compound; symmetry; case; functional; result
Ho2Nb3Si4; Pnma; -; DFT (r2SCAN); ΔHf -0.9 eV per atom
Pb8MnGe7F48; #2; -; PBE0; "volumetric mass density 4.98 g cm⁻³; formation energy with respect to competing phases -2 meV/atom"
Ba2Sn; Pnma; -; G0W0 with spin-orbit coupling; calculated band gap 0.4 eV
HgInAsSe; #160; neutral selenium monovacancy; DFT (r2SCAN); M_tot(with vacancy) − M_tot(pristine) 0.00 μ_B
LaNiRuGe2; #119; -; DFT (r2SCAN); "volumetric mass density 8.15 g cm⁻³; formation energy with respect to competing phases 43 meV/atom; energy of cohesion 5.20 eV per atom; electronic density of states at the Fermi level N(EF) 0.47 per eV per atom"
K2Pd3S4; Fddd; -; DFT (r2SCAN); "G 10 GPa; elastic modulus 28 GPa"
La3Al4Si6; #164; (10-13) face; RPBE; RPBE adsorption energy of H -0.31 eV
Cd2SnGeP4; I-4; -; DFT (r2SCAN); bulk elastic modulus 69 GPa
Ca7Ti8SnTe8O48; #149; -; r2SCANh; calculated band gap 2.1 eV
Mn2CoGa; #44; (010) face; DFT (r2SCAN); electron work function 4.6 eV
dehydroxylated pyrophyllite (Al2Si4O11); -; zinc interstitial defect; the study of a defect (r2SCAN+rVV10, against HSE06's band edges); "formation energy of the defect with the Fermi level at mid-gap, under growth conditions that favour it 2.54 eV; interstitial formation energy at mid-gap (elemental reference) 2.54 eV"
Sc4ZrO; #15; (110) face; r2SCAN+rVV10; surface energy γ 1.6 J/m²